[DFT-PBEsol] ZrO₂ in the tetragonal P42/nmc phase with 6.25% germanium substitution on the cation sublattice, clamped to the polar phase's (001) plane at -2% biaxial strain, in its own lowest orientation, one quasi-random Zr30Ge2O64 cell (remark: the same calculation in r2SCAN+rVV10 missed its lab check): film energy relative to the polar orthorhombic phase (Pca2_1) film = -22.6 meV per formula unit
[DFT (LDA)] polar orthorhombic Hf₀.₅Zr₀.₅O₂ with Si substituting for 6.25% of the cations, clamped to the polar phase's (111) plane at -1% biaxial strain, in its own lowest orientation, one quasi-random Hf15Zr15Si2O64 cell (remark: not checked against measurements): film energy relative to the polar orthorhombic phase (Pca2_1) film = 0.0 meV per formula unit
[DFT-r2SCAN] antipolar Pbca-ZrO₂ with 6.25% of the host cations replaced by scandium and 1.56% of the oxygen sites left vacant to compensate, clamped to the polar phase's (111) plane at 0% biaxial strain, in its own lowest orientation, one quasi-random Zr30Sc2O63 cell (remark: not checked against measurements): film energy relative to the polar orthorhombic phase (Pca2_1) film = -6.6 meV per formula unit
[DFT-PBEsol] antipolar Pbca-Hf₀.₅Zr₀.₅O₂ with 6.25% of the host cations replaced by scandium and 1.56% of the oxygen sites left vacant to compensate, clamped to the polar phase's (111) plane at 0% biaxial strain, in its own lowest orientation, one quasi-random Hf15Zr15Sc2O63 cell (remark: not checked against measurements): film energy relative to the polar orthorhombic phase (Pca2_1) film = -11.2 meV per formula unit
[DFT-PBEsol] monoclinic P21/c phase of HfO₂ with 3.12% uncompensated vacancies on the O sublattice, clamped to the polar phase's (111) plane at -2% biaxial strain, in its own lowest orientation, Hf32O62 cell (remark: not checked against measurements; the monoclinic phase is strongly distorted): film energy relative to the polar orthorhombic phase (Pca2_1) film = 4.8 meV per formula unit
[r2SCAN+rVV10] polar orthorhombic (Pca21) ZrO₂ with Sr on 3.12% of the cation sites and compensating vacancies on 1.56% of the O sites, clamped to the polar phase's (001) plane at +2% biaxial strain, in its own lowest orientation, one quasi-random Zr31SrO63 cell (remark: not checked against measurements): film energy relative to the polar orthorhombic phase (Pca2_1) film = -14.5 meV per formula unit
[DFT-r2SCAN] monoclinic Hf₀.₅Zr₀.₅O₂ (P21/c), clamped to the polar phase's (111) plane at -1% biaxial strain, in its own lowest orientation, one quasi-random Hf16Zr16O64 cell (remark: not checked against measurements; the monoclinic phase is strongly distorted): film energy relative to the polar orthorhombic phase (Pca2_1) film = 11.8 meV per formula unit
[r2SCAN+rVV10] antipolar Pbca-HfO₂ with 6.25% of the host cations replaced by silicon, clamped to the polar phase's (111) plane at +2% biaxial strain, in its own lowest orientation, one quasi-random Hf30Si2O64 cell (remark: not checked against measurements; the polar phase is strongly distorted): film energy relative to the polar orthorhombic phase (Pca2_1) film = 37.3 meV per formula unit
[r2SCAN+rVV10] antipolar Pbca-Hf₀.₅Zr₀.₅O₂ with 3.12% of the host cations replaced by calcium and 1.56% of the oxygen sites left vacant to compensate, clamped to the polar phase's (111) plane at +1% biaxial strain, in its own lowest orientation, one quasi-random Zr16Hf15CaO63 cell (remark: not checked against measurements): film energy relative to the polar orthorhombic phase (Pca2_1) film = -9.0 meV per formula unit
[DFT-PBEsol] polar orthorhombic (Pca21) Hf₀.₅Zr₀.₅O₂ with Ga on 6.25% of the cation sites and compensating vacancies on 1.56% of the O sites, clamped to the polar phase's (001) plane at -3% biaxial strain, in its own lowest orientation, one quasi-random Hf15Zr15Ga2O63 cell (remark: not checked against measurements): film energy relative to the polar orthorhombic phase (Pca2_1) film = -56.4 meV per formula unit
[r2SCAN+rVV10] monoclinic (P21/c) HfO2 with Ca on 3.12% of the cation sites and compensating vacancies on 1.56% of the O sites, clamped to the polar phase's (001) plane at -1% biaxial strain, in its own lowest orientation, one quasi-random Hf31CaO63 cell (remark: not checked against measurements): film energy relative to the polar orthorhombic phase (Pca2_1) film = -28.6 meV per formula unit
[HSE06 on r2SCAN+rVV10 geometries] polar orthorhombic (Pca21) ZrO2, clamped to the polar phase's (111) plane at -3% biaxial strain, in its own lowest orientation (remark: not checked against measurements): film energy relative to the polar orthorhombic phase (Pca2_1) film = -0.7 meV per formula unit